First-principles data

| Compound | Space group | Functional | Length of lattice vector a [Å] | c lattice constant [Å] |
|---|---|---|---|---|
| Ba3IrMn2O9 | R-3m | PBE+U | 5.791 | 21.94 |